DFT results

Crystal; Space group; Method; Remark; Energy of formation [eV/atom]
Hf3FeRh2; P4/mmm, tetragonal; MS-B86bl; doubtful: it includes the strain energy of another functional's geometry; -0.72